Computed values

MgZrIrIn [F-43m] / B3PW91 / theoretical energy gap: 1.6 eV
alpha-cristobalite germanium(IV) oxide / DFT-HSE06 / theoretical energy gap: 5.5 eV [lab value: GeO2 (rutile, P42/mnm): band gap = 4.68 eV]
AlNb<sub>2</sub> [I4/mmm], lattice parameters set to Nb<sub>2</sub>In values / DFT-HSE06 / theoretical energy gap: 0.0 eV [lab value: unstrained AlNb2 (P42/mnm): band gap = 0 eV (a metal, no gap)]
MoV<sub>2</sub>TaP<sub>4</sub> [Pmm2] / DFT-PBEsol / theoretical energy gap: 0.0 eV
Si<sub>2</sub>CN<sub>4</sub> [Aea2], under biaxial strain of +1% in the (001) plane, other dimensions fixed / SCAN0 / theoretical energy gap: 6.9 eV
Au1 Li1 Pb1 Te2 [P2/c, #13] / DD-PBE0 / theoretical energy gap: 1.2 eV
CaC2-type barium dioxide, +1.5% strain along the [001] axis, no transverse cell relaxation / DFT-HSE06 / theoretical energy gap: 3.8 eV
BaRbAs [P4/nmm], lattice parameters set to RbBaSb values / DFT-r2SCAN / theoretical energy gap: 0.8 eV
AgPN<sub>2</sub> [I-42d] / TM / theoretical energy gap: 2.0 eV
Rb<sub>2</sub>KTeF [P4/mmm] / PBEsol+D3(BJ) / theoretical energy gap: 2.3 eV
Pt<sub>2</sub>Co [C2/m] / DFT-HSE06 / theoretical energy gap: 0.0 eV
NaZnAsO4 [I-4], +1% uniaxial strain along [100] / mBJ / theoretical energy gap: 5.7 eV
InY<sub>5</sub>N<sub>6</sub> [P2/m], +2.4% (010) biaxial strain / DFT-HSE06 / theoretical energy gap: 1.6 eV
ordered Mg<sub>0.6</sub>Zn<sub>0.4</sub>O [Immm] / SCAN+rVV10 / theoretical energy gap: 3.4 eV
In<sub>3</sub>BSbPAs<sub>2</sub> [Cm] / DFT-r2SCAN / theoretical energy gap: 0.0 eV
ordered Sn<sub>0.5</sub>Ge<sub>0.2</sub>Si<sub>0.3</sub> [Imm2] / DFT (LDA) / theoretical energy gap: 0.0 eV
Zr<sub>4</sub>CN<sub>2</sub> [I-4m2], lattice parameters set to Nb<sub>4</sub>CN<sub>2</sub> values / HSEsol / theoretical energy gap: 0.0 eV
K<sub>2</sub>H<sub>6</sub>GeO<sub>6</sub> [R-3] / r2SCAN0 / theoretical energy gap: 7.3 eV
CuRhIr<sub>2</sub> [Pmm2], lattice parameters set to Ir<sub>2</sub>RhPt values / DFT-HSE06 / theoretical energy gap: 0.0 eV
Ag2InBS4 [I-4], +2% biaxial strain in the (001) plane / QSGW / theoretical energy gap: 2.7 eV
ScRbO<sub>2</sub> [P6<sub>3</sub>/mmc], +2% strain along the [1-100] axis, no transverse cell relaxation / CAM-B3LYP / theoretical energy gap: 8.2 eV
silicon(IV) fluoride (SiF<sub>4</sub>) [I-43m], pressure: 6 GPa / HSE06+D3 / theoretical energy gap: 10.4 eV
B2NP [P-4m2], -1.5% biaxial strain in the (110) plane / evGW0@r2SCAN / theoretical energy gap: 2.2 eV
Au2ZnSiS4 [I-4] / LC-ωPBE / theoretical energy gap: 6.8 eV
ordered Si<sub>0.5</sub>Ge<sub>0.5</sub> [P6<sub>3</sub>mc], +1% (10-10) biaxial strain / DFT-HSE06 / theoretical energy gap: 0.9 eV [lab value: Si0.5Ge0.5 (alloy, amorphous): optical gap = 1.45 eV (film, hydrogenated a-Si,Ge:H, about 50 at.% Ge, glow discharge, Tauc plot)]
Mg3Ni5PdSb3 [Imm2] / DFT-r2SCAN / theoretical energy gap: 0.0 eV
ordered Cd<sub>0.4</sub>Zn<sub>0.6</sub>Se [R3m] / DFT-HSE06 / theoretical energy gap: 1.7 eV
Rh<sub>2</sub>Zn<sub>2</sub>InScO<sub>8</sub> [C2/m] / DFT-HSE06 / theoretical energy gap: 2.6 eV
WGaCN [P3m1] / DFT-HSE06 / theoretical energy gap: 0.0 eV
YSi<sub>2</sub>NbO<sub>8</sub> [I-4m2] / DD-r2SCANH / theoretical energy gap: 5.0 eV
reidite (zirconium(IV) silicate), pressure: 5 GPa / DFT-r2SCAN / theoretical energy gap: 4.8 eV [lab value: ZrSiO4 (amorphous) at ambient pressure: band gap = 6.0 eV]
VSe<sub>4</sub> [P4/mcc], lattice parameters set to NbSe<sub>4</sub> values / DFT-PBEsol / theoretical energy gap: 0.0 eV